crystal  system  functional  remark  encounter complex energy relative to the infinitely separated molecule and glass [eV]
GeO2 with an amorphous structure  reaction Ge-O + HF → Ge-F + H-O of one molecule with one Ge-O bond, at one 1.75 Å bond picked as typical, with the attacked Ge bonded to 4 O, and the leaving O to 2 Ge at an angle of 132° to the bond  rev-vdW-DF2 on r2SCAN+rVV10 geometries  not checked against measurements; a learned potential made the glass  -0.32
methylated silica glass (SiCOH) with three Si atoms for every two methyl groups (simulation cell Si27C18O45H54)  reaction Si-CH3 + CH3OH → Si-OCH3 + CH4 of one molecule with one Si-CH3 bond, at one 1.83 Å bond picked as typical, with the attacked Si bonded to 3 O and 1 C, and the leaving C to 3 H and 1 Si at angles of 109°, 111° and 112° to the bond  rev-vdW-DF2 on r2SCAN+rVV10 geometries  not checked against measurements; the glass is a bond-switching model  -0.34
hydrogenated a-SiCN containing 39 atom % H (Si36N22C28H54 supercell)  reaction Si-CH3 + CH3OH → Si-OCH3 + CH4 of one molecule with one Si-CH3 bond, at one 1.86 Å bond picked for a low transition state, with the attacked Si bonded to 2 N and 2 C, and the leaving C to 3 H and 1 Si at angles of 110°, 111° and 112° to the bond  PBE0-D3(BJ) on r2SCAN+rVV10 geometries  not checked against measurements; the glass is a bond-switching model  -0.45
borophosphosilicate glass with three B and two P to 14 Si (modelled as Si28B6P4O75)  reaction Si-O + H2O → Si-OH + H-O of one molecule with one Si-O bond, at one 1.61 Å bond picked as typical, with the attacked Si bonded to 4 O, and the leaving O to 2 Si at an angle of 144° to the bond  rev-vdW-DF2 on r2SCAN+rVV10 geometries  not checked against measurements; the glass is a bond-switching model; other bonds change too  -0.72
amorphous SiOCN with 11 at.% H (Si40O40N18C10H14 model)  reaction Si-N + H2O → Si-OH + H-N of one molecule with one Si-N bond, at one 1.72 Å bond picked as typical, with the attacked Si bonded to 2 O and 2 N, and the leaving N to 3 Si at angles of 122° and 127° to the bond  PBE0-D3(BJ) on r2SCAN+rVV10 geometries  not checked against measurements; the glass is a bond-switching model  -0.27
amorphous organosilica (SiCOH) with a quarter of its siloxane linkages replaced by Si-CH2-Si (represented by Si32C16O48H32)  reaction Si-C + H2O → Si-OH + H-C of one molecule with one Si-C bond, at one 1.86 Å bond picked as typical, with the attacked Si bonded to 2 O and 2 C, and the leaving C to 2 H and 2 Si at angles of 108°, 110° and 118° to the bond  rev-vdW-DF2 on r2SCAN+rVV10 geometries  not checked against measurements; the glass is a bond-switching model  -0.50
hydrogenated a-SiCN containing 21 atom % H (Si46N32C26H28 supercell)  reaction Si-H + NH3 → Si-NH2 + H2 of one molecule with one Si-H bond, at one 1.49 Å bond picked for a low transition state, with the attacked Si bonded to 1 H and 3 C, and the leaving H to 1 Si  PBE0-D3(BJ) on r2SCAN+rVV10 geometries  not checked against measurements; the glass is a bond-switching model; this glass's gap and easiest reactions may be those of defects  -0.44
a-SiC:H with 42 at.% H (modeled as Si40C44H60)  reaction Si-H + HF → Si-F + H2 of one molecule with one Si-H bond, at one 1.49 Å bond picked for a low transition state, with the attacked Si bonded to H at 1.49, C at 1.85, C at 1.93 and C at 1.97 Å, and the leaving H to 1 Si  r2SCAN+rVV10  not checked against measurements; the glass is a bond-switching model  -0.37